Within DFT-PBE, a neutral nitrogen-site vacancy (V_N) (next to 1 Al and 4 Sc) in scandium aluminum nitride ScAl2N3 (P-3m1, no. 164) (36-atom cell, from the pure elements) is found to have a formation energy of 3.8 eV.

Sb substituting for Se (site 1 of 5) in Hf3Zr2Se10 (P-3m1) (1 in 30) was studied in DFT-r2SCAN (remark: doubtful: it includes the strain energy of another functional's geometry), where its substitution energy equals 3.0 eV.

ordered Zr0.5Ti0.5Si (Pmn21, no. 31) was studied in DFT (LDA) (remark: doubtful: it includes the strain energy of another functional's geometry), where its formation energy equals -0.9 eV per atom.

Within PBE+D4, ordered InP0.5As0.5 (R3m, no. 160) (remark: doubtful: it includes the strain energy of another functional's geometry) is found to have a formation energy of -0.2 eV per atom.

B2C2Y (P4/mbm, no. 127) was studied in DFT-r2SCAN, where its volume equals 10 Å³ per atom.

Within DFT-PBEsol, the (100) surface plane of titanium vanadium oxide TiVO4 (I-4m2, no. 119) (7.5 Å film) is found to have a density of states within about 0.2 eV of the Fermi level of 0.400 states/eV per atom, a spin polarisation near the Fermi level of 66.57 % and a largest spin moment on one atom of 0.975 μB.

Within DFT-PBE, the (010) surface plane of ordered Ta0.5Nb0.5Al3 (C2/m, no. 12) (9.6 Å film) (remark: doubtful: it includes the strain energy of another functional's geometry) is found to have a surface energy of 2.1 J/m².

the bismuth indium selenide BiInSe3 (R3m, no. 160) was studied in GLLB-SC, where its hole mass (harmonic mean over directions) equals 0.456 m_e.

Within DFT-r2SCAN, the (001) surface plane of B27 SiTi (9.9 Å film) (remark: doubtful: it includes the strain energy of another functional's geometry) is found to have a surface energy of 2.6 J/m².

Within r2SCAN+D3(BJ), the (010) surface plane of yttrium indium gallium nitride YIn2GaN4 (Cm, no. 8) (5.4 Å film) is found to have a calculated smallest direct gap of 0.819 eV.

The (11-20) surface plane of MgN2Si (P3m1, no. 156) (7.8 Å film) was studied in DFT-PBE, where its ionization energy equals 4.8 eV.

YScF6 (Fm-3m) was studied in DFT-r2SCAN, where its calculated widest gap near the Fermi level equals 7.564 eV and its calculated gap between filled and empty levels equals 7.564 eV.

the sodium silver indium sulfide Na2AgIn3S6 (C2/m, no. 12) was studied in DFT-PBEsol, where its shortest distance between two atoms equals 2.605 Å.

Within DFT-PBE, a neutral Mo vacancy in Nb3MoN4 (Pmm2) (32-atom cell, from the pure elements) (remark: doubtful: it includes the strain energy of another functional's geometry) is found to have a formation energy of 0.8 eV.

Within DFT-PBE, the (11-20) surface plane of ordered PbS0.75Se0.25 (R-3m, no. 166) (4.3 Å film) is found to have an electron affinity of 3.1 eV.

Be3FeCoZn3 (P-4m2) was studied in DFT (LDA), where its magnetic moment equals 0.2 μB per atom.

The (110) surface plane of cubic AsB (10.2 Å film) was studied in DFT-PBE, where its ionization energy equals 5.1 eV.

Cu substituting for Mg (site 1 of 2) in Mg2SnSiN4 (I-4) (1 in 8) was studied in DFT (LDA) (remark: doubtful: it includes the strain energy of another functional's geometry), where its substitution energy equals 3.9 eV.

P substituting for Sn in SrAlSnH (P3m1) (1 in 9) was studied in DFT-PBEsol (remark: doubtful), where its substitution energy equals -0.4 eV.

A 2D form of Al4OSSeTe was studied in MS2 (remark: doubtful: it includes the strain energy of another functional's geometry), where its formation energy equals -1.0 eV per atom.

Within PET-OMat-S (machine-learned potential), ordered Mg0.75Zn0.25S0.25Se0.25Te0.5 (Pm, no. 6) is found to have a volume of 28 Å³ per atom.

Within WC, the (100) surface plane of γ-N5P3 (6.5 Å film) is found to have a work function of 6.5 eV.

The (110) surface plane of BrCs3I2 (P4/mmm, no. 123) (6.3 Å film) was studied in DFT-PBEsol, where its calculated band gap equals 3.7 eV.

A (0001)-oriented film of N4Si3 (about 7 Å thick, with As for the outermost N) was studied in DFT-PBEsol, where its electron affinity equals 4.2 eV.